Simulation summary

Formula  Symmetry  Method  ε1 at 633 nm  ε2 at 633 nm
MgGa₃Al  Cmce, #64  r2SCAN  -38  38
Sc₅MgZn₄  P4/mmm, #123  r2SCAN  -2.3  17
NiAuIn₄  P4/mmm, #123  r2SCAN  -0.15  19
Zr₆WRh₅  Immm, #71  r2SCAN  -1.9  21
Ba₂AgAu₇  P4̄m2, #115  r2SCAN  -5.6  9.5
Ca₂Ag₄Zn₃Ga  P4̄m2, #115  r2SCAN  -19  8.9
Y₄GaTeSe₂  P2/m, #10  r2SCAN+rVV10  0.98  8.5
MgFePt₆  P4/mmm, #123  r2SCAN  -14  31
YPt₂GaGe  P4/nmm, #129  r2SCAN  -5.2  9.3
Mg₃In₄Ga  I4/mmm, #139  r2SCAN  -38  20
MgZr₃Rh₂  P4mm, #99  r2SCAN  1.7  21
Mo₂FePt  P4/mmm, #123  r2SCAN  -3.1  38